According to HSE06 on r²SCAN geometries, an O atom (bonded to 1 In and 2 Ga at 1.83 to 2.12 Å) (the lower in coupling of 2 such) in a-InGaO (In:Ga = 1:2) (quenched sample no. 8, free of defects) (remark: such values missed their lab check; a learned potential made the glass) has a C_Q (e²qQ/h) of ¹⁷O of 5.91 MHz.

At the LAK on r²SCAN geometries level, an O atom (bonded to 1 In and 2 Ga; 2.84 Å from the defect) at an O vacancy holding one H (charge -1; as H on metal; the missing O was bonded to 1 In, 2 Ga and 1 Zn; nearest metals Ga at 1.6 Å, Ga at 1.8 Å, Zn at 2.5 Å, In at 2.8 Å and Ga at 3.3 Å) in amorphous InGaZnO_x (In/Ga/Zn molar ratio 2/3/1) (remark: such values missed their lab check; a learned potential made the glass; metals trap two of the electrons, and in HSE06 such forms are almost never as stable as charge +1) shows a C_Q (e²qQ/h) of ¹⁷O of 4.77 MHz.

According to r2SCAN meta-GGA, an O atom (bonded to 2 Ga and 1 Zn at 1.84 to 1.98 Å) in a-GaZnO (Ga:Zn = 2:1) (quenched sample no. 7, free of defects) (remark: such values missed their lab check; a learned potential made the glass) has a C_Q (e²qQ/h) of ¹⁷O of 4.24 MHz and a quadrupolar asymmetry of 0.51.

At the r2SCAN meta-GGA level, an O atom (bonded to 3 In and 1 Zn at 1.96 to 2.23 Å) in a-InZnO (In:Zn = 2:1) (quenched sample no. 5, free of defects) (remark: such values missed their lab check; a learned potential made the glass) shows a C_Q (e²qQ/h) of ¹⁷O of 2.89 MHz and a quadrupolar asymmetry of 0.46.

According to r2SCAN meta-GGA, an O atom (bonded to 1 Ga and 3 Zn; 3.97 Å from the defect) at interstitial H (charge +1; as a hydroxyl; nearest metals Zn at 2.3 Å, Zn at 2.5 Å, Ga at 2.6 Å, Zn at 2.8 Å and Ga at 2.9 Å) in a-GaZnO (Ga:Zn = 1:2) (remark: such values missed their lab check; a learned potential made the glass; includes a lasting rearrangement of the glass) has a C_Q (e²qQ/h) of ¹⁷O of -3.05 MHz and a quadrupolar asymmetry of 0.43.

At the LAK on r²SCAN geometries level, an O atom (neighbours Zn at 2.09 Å (which has 4 O), In at 2.13 Å (6 O), In at 2.15 Å (5 O), In at 2.23 Å (6 O); 3.03 Å from the defect) at interstitial H (charge -1; as H on metal; nearest metals Zn at 1.7 Å, In at 2.0 Å, Ga at 3.0 Å, In at 3.3 Å and Zn at 3.4 Å) in amorphous InGaZnO_x (In/Ga/Zn molar ratio 3/2/1) (remark: such values missed their lab check; a learned potential made the glass; usually not the lowest form at this charge; includes a lasting rearrangement of the glass) shows a C_Q (e²qQ/h) of ¹⁷O of 1.53 MHz and a quadrupolar asymmetry of 0.73.

According to HSE06 on r²SCAN geometries, an O atom (bonded to 2 In and 2 Zn; 2.63 Å from the defect) at an O vacancy holding two H (charge 0; as two H on metals; the missing O was bonded to 2 In and 2 Zn; nearest metals Zn at 1.9 Å, In at 2.4 Å, Zn at 2.6 Å, In at 2.8 Å and Zn at 3.0 Å) in a-InZnO (In:Zn = 1:2) (remark: such values missed their lab check; a learned potential made the glass) has a C_Q (e²qQ/h) of ¹⁷O of -2.26 MHz.

According to HSE06 on r²SCAN geometries, an O atom (bonded to 3 Ga and 1 Zn at 1.88 to 2.49 Å) in amorphous InGaZnO_x (In/Ga/Zn molar ratio 1/4/1) (quenched sample no. 3, free of defects) (remark: such values missed their lab check; a learned potential made the glass) has a C_Q (e²qQ/h) of ¹⁷O of 5.75 MHz.

According to HSE06 on r²SCAN geometries, an O atom (bonded to 4 Zn; 2.88 Å from the defect) at an O vacancy (charge +2; the missing O was bonded to 1 Ga and 3 Zn; nearest metals Zn at 2.3 Å, Zn at 2.4 Å, Zn at 2.5 Å, Ga at 3.1 Å and Zn at 3.4 Å) in a-GaZnO (Ga:Zn = 1:5) (remark: such values missed their lab check; a learned potential made the glass; includes a lasting rearrangement of the glass) has a C_Q (e²qQ/h) of ¹⁷O of -0.89 MHz.

According to r2SCAN meta-GGA, an O atom (neighbours In at 2.13 Å (which has 5 O), In at 2.16 Å (5 O), In at 2.18 Å (6 O), In at 2.28 Å (5 O); 2.53 Å from the defect) at an O vacancy holding one H (charge +1; as H on metal; the missing O was bonded to 4 In; nearest metals In at 2.0 Å, In at 2.1 Å, In at 2.2 Å, In at 2.9 Å and In at 3.5 Å) in amorphous-phase In2O3 (remark: such values missed their lab check; a learned potential made the glass; the sign means little, as η is near 1) has a C_Q (e²qQ/h) of ¹⁷O of -2.17 MHz and a quadrupolar asymmetry of 0.91.

According to HSE06 on r²SCAN geometries, an O atom (bonded to 2 Ga and 1 Zn; 3.53 Å from the defect) at interstitial H (charge +1; as a hydroxyl; nearest metals Ga at 2.5 Å, Ga at 2.5 Å, Ga at 2.8 Å, Zn at 3.1 Å and Zn at 3.3 Å) in a-GaZnO (Ga:Zn = 5:1) (remark: such values missed their lab check; a learned potential made the glass) has a C_Q (e²qQ/h) of ¹⁷O of 5.37 MHz.

At the r2SCAN meta-GGA level, an O atom (bonded to 1 In and 2 Ga at 1.83 to 2.20 Å) in amorphous InGaZnO_x (In/Ga/Zn molar ratio 2/1/3) (quenched sample no. 3, free of defects) (remark: such values missed their lab check; a learned potential made the glass) shows a C_Q (e²qQ/h) of ¹⁷O of 3.68 MHz and a quadrupolar asymmetry of 0.39.

At the r2SCAN meta-GGA level, an O atom (bonded to 3 In and 1 Ga; 2.38 Å from the defect) at an O vacancy holding one H (charge +1; as H on metal; the missing O was bonded to 2 In and 1 Ga; nearest metals Ga at 2.0 Å, In at 2.1 Å, In at 2.2 Å, In at 3.4 Å and In at 3.6 Å) in a-InGaO (In:Ga = 2:1) (remark: such values missed their lab check; a learned potential made the glass; includes a lasting rearrangement of the glass) shows a C_Q (e²qQ/h) of ¹⁷O of 1.93 MHz and a quadrupolar asymmetry of 0.68.

According to LAK on r²SCAN geometries, an O atom (bonded to 1 In and 2 Ga; 2.01 Å from the defect) at an O vacancy holding two H (charge 0; as two H on metals; the missing O was bonded to 3 Ga; nearest metals Ga at 1.6 Å, Ga at 2.1 Å, Ga at 2.4 Å, In at 3.3 Å and Ga at 3.4 Å) in a-InGaO (In:Ga = 1:1) (remark: such values missed their lab check; a learned potential made the glass; includes a lasting rearrangement of the glass) has a C_Q (e²qQ/h) of ¹⁷O of 5.47 MHz.

According to r2SCAN meta-GGA, an O atom (bonded to 4 In at 2.14 to 2.22 Å) (the higher in coupling of 2 such) in a-InZnO (In:Zn = 5:1) (quenched sample no. 3, free of defects) (remark: such values missed their lab check; a learned potential made the glass) has a C_Q (e²qQ/h) of ¹⁷O of 1.83 MHz and a quadrupolar asymmetry of 0.16.

At the LAK on r²SCAN geometries level, an O atom (bonded to 2 Ga and 1 Zn; 3.38 Å from the defect) at interstitial H (charge -1; as a hydroxyl; nearest metals Zn at 2.2 Å, Zn at 2.4 Å, Ga at 2.5 Å, Ga at 3.0 Å and Ga at 3.0 Å) in a-GaZnO (Ga:Zn = 1:1) (remark: such values missed their lab check; a learned potential made the glass; metals trap two of the electrons; includes a lasting rearrangement of the glass) shows a C_Q (e²qQ/h) of ¹⁷O of 4.09 MHz.

According to r2SCAN meta-GGA, an O atom (bonded to 3 Ga; 3.31 Å from the defect) at an O vacancy holding one H (charge -1; as H on metal; the missing O was bonded to 3 Ga; nearest metals Ga at 1.6 Å, Ga at 1.9 Å, Ga at 2.1 Å, Ga at 3.2 Å and Ga at 3.4 Å) in amorphous-phase Ga2O3 (remark: such values missed their lab check; a learned potential made the glass; metals trap two of the electrons) has a C_Q (e²qQ/h) of ¹⁷O of 5.99 MHz and a quadrupolar asymmetry of 0.79.

At the r2SCAN meta-GGA level, an O atom (bonded to 3 Ga; 3.99 Å from the defect) at an O vacancy holding two H (charge 0; as two H on metals; the missing O was bonded to 1 In and 2 Ga; nearest metals Ga at 2.0 Å, In at 2.0 Å, Ga at 2.4 Å, Ga at 3.0 Å and Ga at 3.2 Å) in a-InGaO (In:Ga = 1:5) (remark: such values missed their lab check; a learned potential made the glass) shows a C_Q (e²qQ/h) of ¹⁷O of 6.00 MHz and a quadrupolar asymmetry of 0.06.